Simulation summary

DFT-PBEsol gives Na2BaZn (space group P4mm) a calculated energy gap of 0.00 eV.
DFT-HSE06 gives NaZnNb3O9 (space group R-3) a calculated lowest direct bandgap of 4.89 eV.